Computed values

At the scalar-relativistic r2SCAN level, a free pair of neutral rhenium and iridium atoms (lowest-energy state found, classical scattering from the repulsive branch, Re incident on Ir at rest, as a function of laboratory energy) (remark: not checked against measurements) shows a Sn at 197 eV of 508 eV Å², a Sn at 591 eV of 1060 eV Å², a Sn at 1969 eV of 2160 eV Å² and a Sn at 5906 eV of 3830 eV Å².

According to r2SCAN+rVV10 + harmonic transition-state theory on rescaled r2SCAN geometries and vibrations, migration of the carbon interstitial in tantalum diboride in P6/mmm (direction of maximum diffusivity, which lies in the (001) plane) (remark: not checked against measurements; the real crystal is probably full of vacancies, unlike this ideal one; most of the impurity would be trapped at vacancies, so a measured diffusivity would be lower) has a base-10 logarithm of the diffusivity D (m²/s) at 100 °C of -15.0, a base-10 logarithm of the diffusivity D (m²/s) at 400 °C of -11.4, a base-10 logarithm of the diffusivity D (m²/s) at 800 °C of -9.7, an activation energy for diffusion from the Arrhenius slope at 400 °C of 0.60 eV and a base-10 logarithm of the Arrhenius prefactor for diffusion in m²/s at 400 °C of -6.9.

According to transition-state theory on RPBE//r2SCAN+rVV10, the etch step (*NH)SiF2(CH3) + HF(g) + NH3(g) → *NH2 + NH3(g) + SiF3(CH3)(g) (HF breaking the last Si-N back bond, with NH3 as the proton's relay) on (101) surface of α-cristobalite SiO₂ with a single-silanol density of 4.9 nm⁻² (1.63 nm² surface cell) (remark: r2SCAN+rVV10 missed its lab check on barriers; a lower path may exist; a proton is already shared or passed in the adsorbed state) has a log10 of the rate constant in s⁻¹ for reaction from the adsorbed state at 25 °C of 6.0, a log10 of the rate constant in s⁻¹ for reaction from the adsorbed state at 250 °C of 9.2 and a log10 of the rate constant in s⁻¹ for reaction from the adsorbed state at 600 °C of 11.0.

At the transition-state theory on rev-vdW-DF2//r2SCAN+rVV10 level, the reaction Cr(CO)6 → Cr(CO)5* + CO (neutral ligand's displacement) on α-phase Al₂O₃(0001) surface after hydroxylation, with an areal density of bridging OH of 15.3 nm⁻² (1.37 nm² surface cell) (remark: not checked against measurements; the saddle may be that of another motion) shows a log rate (base 10, s⁻¹ per free site) with the gas at 1 Torr as the initial state, at 100 °C of -15.8, a log rate (base 10, s⁻¹ per free site) with the gas at 1 Torr as the initial state, at 200 °C of -12.0, a log rate (base 10, s⁻¹ per free site) with the gas at 1 Torr as the initial state, at 300 °C of -9.5, a log rate (base 10, s⁻¹ per free site) with the gas at 1 Torr as the initial state, at 400 °C of -7.7, a log10 of the rate constant in s⁻¹ from the adsorbed state at 100 °C of -8.3 and a log10 of the rate constant in s⁻¹ from the adsorbed state at 200 °C of -3.7.

At the HISS level, a Ge dangling bond (backed by three Ge) near the interface of HfO2 on Ge(001) (0.7 Å into the Ge from interface 2, the lower (001) face of Ge against HfO2, total charge 0, reaction: Ge-H + H′2 → Ge-H′ + HH′) (remark: one path at one site in one model; an end point may not be fully relaxed; more than one step, with one saddle converged; not checked against measurements) shows a saddle-point energy measured from the neutral passivated site and a gas-phase H₂ molecule at infinite separation of 1.51 eV.

At the r²SCAN level, interstitial C in NiSi2 in Fm-3m (most stable site, C next to 3 Si and 1 Ni, C taken from diamond) (remark: not checked against measurements) shows a solution energy E_sol excluding zero-point energy of 3.47 eV.

According to r2SCAN+rVV10, a freestanding (101)-oriented Hf₀.₅Zr₀.₅O₂ thin film 8 cation layers thick, cut from the ferroelectric orthorhombic Pca2_1 phase (Ps along c, interleaved Hf and Zr atomic layers, double-sided HF adsorption, 1 per side per 37 Å² cell) (remark: not checked against measurements; it may have no barrier to the lower form; only metastable) has an average net cation charge from Bader analysis in cation layer 7, counted from the face with positive bound charge of 2.66 e and an average net cation charge from Bader analysis in cation layer 8, counted from the face with positive bound charge of 2.66 e.

At the HSE06 ΔSCF level, a C atom (bonded to 1 H at 1.09 Å and 3 Si at 1.86 to 1.87 Å; bonded to the added H; 3.9 Å into the 4H-SiC from the interface at the Si face (0001) of 4H-SiC) at a Si vacancy with added 2 H (charge 0; 3.0 Å into the 4H-SiC from the interface at the Si face (0001) of 4H-SiC) in a stack of SiO₂/4H-SiC (polar faces) (remark: atoms' shifts narrowly missed their lab check; one small model of the interface) shows a ΔEB(C 1s) relative to the mean EB inside the 4H-SiC without the defect of -0.03 eV.

At the rev-vdW-DF2 level, an adsorbed Ta monomer on ML 1T-HfS₂ (remark: the same calculation in r2SCAN+rVV10 missed its lab check on barriers) shows an adatom migration barrier for hopping in the most favourable direction of 0.963 eV.

According to PBEsol ΔSCF on r2SCAN+rVV10 geometries, an S atom (bonded to 4 W of the surface) of reacted COS (split into CO (on W) and S (on W)) on clean (110) surface of tungsten (at a coverage of 0.88/nm²) (remark: not checked against measurements; other products may be lower) has a S 2p3/2 binding energy shift relative to S bonded to C in gas-phase COS (work function of the adsorbate-free surface added) of -3.74 eV.

According to harmonic transition-state theory on rev-vdW-DF2, the surface reaction HI_ad → H_ad + I_ad on Rh(111) in the presence of 7.0 preadsorbed Cl per nm² (surface cell area 1.01 nm²) (remark: this method missed its lab check on clean surfaces' barriers) has a base-10 logarithm of the per-site reverse rate constant in s⁻¹ at 300 °C and unit coverages of 4.6.

According to PBEsol on HSE06 geometries, Nb on Zr's site next to interstitial H in monoclinic ZrO2 in P21/c (charge -1, spin 1/2, about C1 symmetry) has a total spin population on the H atoms of 0.00 electrons, a total spin population on the Nb atoms of 0.66 electrons, a total spin population on the O atoms of 0.21 electrons and a total spin population on the Zr atoms of 0.12 electrons.

At the r2SCAN ΔSCF on r2SCAN+rVV10 geometries level, a C atom (in C2H6N; bonded to 3 H and N; one of 4 alike) of the adsorbed product of the step Hf(NMe2)3* → Hf(NMe2)2* + NMe2* (earlier: Hf(NMe2)4 dissociates at its bond to NMe2) on ZnO(101̄0) (wurtzite, clean surface) (at a coverage of 0.75/nm²) (remark: not checked against measurements; bonds had lengthened beforehand, which the equation doesn't show; the product may have lower forms) shows a C 1s core-level shift (CLS) vs. C bonded to 3 H and N in gas-phase TDMAH, averaged over 8 such atoms of -0.28 eV, a ΔEIS(C 1s) relative to C bonded to 3 H and N in gaseous Hf(NMe2)4, averaged over 8 such atoms of 1.01 eV and a ΔEFS(C 1s) vs. ⟨C(3 H, N)⟩ over 8 atoms in Hf(NMe2)4(g) of -1.29 eV.

According to GGA-PBEsol, a kink in a close-packed, triangular-microfaceted step of type B bounding the (111) terrace of platinum in Fm3̄m (derived from the unreconstructed high-index (13 15 7) face with one kink every 9.7 Å and 8.0 Å wide terraces) (remark: the same calculation in r2SCAN+rVV10 missed its lab check; not converged with the slab's thickness or the k-mesh) has an E_kink of 312 meV, a mean thermal kink spacing x0 (independent-kink estimate, 25 °C) of 26000 nm, a mean thermal kink spacing x0 (independent-kink estimate, 200 °C) of 290 nm and a mean thermal kink spacing x0 (independent-kink estimate, 400 °C) of 30 nm.

At the RPBE//rev-vdW-DF2 level, the reaction MoO2Br2(g) + 3 SiHCl3(g) + 5 H2(g) → MoSi2(s) + SiBr2(g) + 9 HCl(g) + 2 H2O(g) (remark: this method missed its lab check, putting depositions too far uphill) shows a reaction energy (electronic) of 5.77 eV, a free energy change of the reaction at 200 °C, 1 bar of each gas of 3.88 eV, a free energy change of the reaction at 300 °C, 1 bar of each gas of 3.42 eV and a free energy change of the reaction at 400 °C, 1 bar of each gas of 2.98 eV.

At the r²SCAN level, an aluminum dopant on an indium site paired with a molybdenum dopant on an indium site in bixbyite indium sesquioxide (charge +3, C1 symmetry, local vibrational mode: the 2nd highest of 3 found about its light atoms, mostly of atoms other than the defect's Al, in a phonon gap) (remark: its lab check passed, but had no case like this; the structure may be metastable in r2SCAN; further local modes may be missing) shows a harmonic wavenumber of 280 1/cm.